DFT results

| formula | system | method | remark | k_L (T = 200 K) [W/(m·K)] | k_L (T = 400 K) [W/(m·K)] | k_L (T = 600 K) [W/(m·K)] |
|---|---|---|---|---|---|---|
| m-HfO₂ | vacancy on O's site, 1×10²⁰ cm⁻³ of +2 charged defects on 4-coordinated O sites, excluding scattering by free electrons and holes, mean over crystal directions | r²SCAN + T-matrix and Boltzmann transport | this method missed its lab check on dopants that give free carriers; the defect's scattering is probably a little low; the host's anharmonic force constants fit less well than usual; a lower structure may have been missed; this charge state may not be the stable one | 15.1 | 8.06 | 5.69 |